DFT results

AgS (space group C2/c) was studied in DFT (LDA), where its computed E_gap equals 0.00 eV.

Within PBEsol+DMFT, RuN4 (space group P-1) is found to have a computed E_gap of 0.00 eV.

L12 Pt3Sn (space group Pm-3m, cubic) (-1% uniaxial strain along [111]) was studied in DFT (r2SCAN), where its computed E_gap equals 0.00 eV.

Within DFT (PBEsol), Pd12AuSn3 (space group P4/mmm, tetragonal) (+2% uniaxial strain along [001]) is found to have a computed E_gap of 0.00 eV.

Within DFT (r2SCAN), YbIn2O4 (space group C2/m) (+1.5% shear strain between [0001] and [1-100]) (remark: 4f levels left out) is found to have a computed E_gap of 0.98 eV.

TaMnSe5 (space group P21/m) (+1.5% uniaxial strain along [010]) was studied in DFT (LDA) (remark: not the ground state), where its computed E_gap equals 0.00 eV.

Cd2OSe (space group I-42d, tetragonal) (at 2 GPa) was studied in N12 (remark: doubtful: the gap is so narrow that the bands may be crossed or inverted), where its computed E_gap equals 0.04 eV.

BeCdHg4Zn2Te8 (space group Cm, monoclinic) (at 4 GPa) was studied in DFT (PBEsol), where its computed E_gap equals 0.19 eV.

Within hybrid DFT (HSE06), KLaZr2O6 (space group P4/mmm) is found to have a computed E_gap of 4.56 eV.

Within N12-SX, HfPt2S2Se4 (space group P-3m1, trigonal) is found to have a computed E_gap of 0.52 eV.

HfNbZrS6 (space group R3, rhombohedral) was studied in hybrid DFT (HSE06), where its computed E_gap equals 0.00 eV.

Within optB86b-vdW, GaSiGe2C3N (space group Pm, monoclinic) is found to have a computed E_gap of 2.17 eV.